* clean wurtzite ZnO(101̄0), surface Zn atom (bonded to 2 O, and to 2 F of the adsorbate; 0.2 Å above the adsorbate-free surface's top heavy atom) beside intact adsorbed MoF6, coverage 0.75 × 10¹⁴ cm⁻²: r2SCAN ΔSCF on r2SCAN+rVV10 geometries (remark: its lab check passed, but had no case like this; its calibration, in a metal, may not carry over; at best metastable, as a reacted form is lower; a bond of the surface opens) core-level Zn 2p3/2 binding energy (from the vacuum level of the adsorbate-free surface, calibrated to one measured line) 1027.10 eV